{"compound": "AlSb", "space_group": "F-43m", "system": "uniaxial strain ∥ [110]: -0.8%", "method": "PBE0", "calculated bandgap [eV]": 2.39, "experimental value": "unstrained AlSb (cubic, F-43m): band gap = 1.62 eV (298 K)"}
{"compound": "Ti2CN", "space_group": "R-3m", "system": "uniaxial strain ∥ [1-100]: +4.5%, transverse dimensions constant", "method": "GGA-PBE", "mean density of states in a window of roughly ±0.2 eV centred on EF [states/eV per atom]": 0.355, "mean Fermi speed [10⁵ m/s]": 5.632, "energy relative to the unstrained structure [meV/atom]": 28.51, "uniaxial stress (tension positive) [GPa]": 20.46}